Simulation summary

- calcium titanate-type magnesium aluminate, rhenium on the magnesium site, 1 in 6: r2SCAN+D3(BJ) net spin moment of the cell 1 μB, largest spin moment on one atom 0.621 μB
- hcp erbium: r2SCAN meta-GGA density of states within about 0.2 eV of the Fermi level 5.443 states/eV per atom, mean Fermi velocity 0.585 10⁵ m/s, spin polarisation near the Fermi level -82.01 %, largest spin moment on one atom 3.212 μB; vs measured: ordered moment 9 μB (hcp, for Er, neutron diffraction)
- HgGePAs (space group Cc): DFT-LDA formation energy 0.03 eV/atom
- SnCu₂Br₆ (space group R3̄), isolated sheet, 4 layers: HSE06+D3 electron affinity 5.11 eV